DFT results

## W4S5Te3 in Pm, No. 6
PBE+D3(BJ) results
⟨d⟩ from the W site to its 6 NNs: 2.530 Å

## Sc3In2N5 in R-3m, -1.2% uniaxial strain along [0001]
PBEsol results
hole conductivity effective mass (directional harmonic mean): 0.397 m0
strain energy: 1.840 meV atom⁻¹
uniaxial tensile stress (negative in compression): -3.964 GPa

## Li5TaO5 in C2/m, No. 12
HSE06@PBE results
computed band-gap energy: 5.60 eV

## ZrSi7C8 in P3m1, No. 156
MACE-MPA-0 (machine-learned potential) results
formation energy per atom: -0.15 eV atom⁻¹

## GeSb2Te4 in R3m, +1.5% biaxial strain in the (0001) plane
rev-vdW-DF2 results
V/N: 31.6 Å³/atom

## In2MoO6 in P42/mnm
r2SCAN results
formation energy per atom: -1.89 eV atom⁻¹

## Nb3AsP2 in Fdd2
PBEsol results
formation energy per atom: -0.97 eV atom⁻¹

## Li2MnF6 in Cmmm
r2SCAN results
remark: doubtful: it includes the strain energy of another functional's geometry
formation energy per atom: -2.82 eV atom⁻¹

## Li2BiCoO4 in Cm
PBE+U results
formation energy per atom: -1.66 eV atom⁻¹

## Ga3Al4P2As5 in Cm, -3% biaxial strain in the (010) plane
PET-OMat-S (machine-learned potential) results
strain energy: 19.25 meV atom⁻¹
average in-plane stress (σxx + σyy)/2 (tensile > 0): -4.572 GPa

## CoPt4Ni3Si8 in Pm, No. 6, uniaxial strain ∥ [001]: +2.4%
PBE results
V/N: 13.8 Å³/atom

## C14 Laves phase TiFe2, (11-20) plane strained biaxially by +2%
PBEsol results
net magnetization: 0.36 Bohr magnetons per atom

## Ta2TiVC4 in C2/m, No. 12, uniaxial strain ∥ [010]: +1.2%
PET-OMAD-S (machine-learned potential) results
strain energy: 1.562 meV atom⁻¹
uniaxial tensile stress (negative in compression): 4.314 GPa

## Na3HI2 in P4/mmm, No. 123
PBE+D3 results
V/N: 31.9 Å³/atom

## Sb2Te3, sheet, +3% biaxial strain in its plane
PBE+D3(BJ) results
electron affinity χ: 4.60 eV

## InGaY2N4 in P-42m, No. 111
PBEsol results
computed band-gap energy: 0.43 eV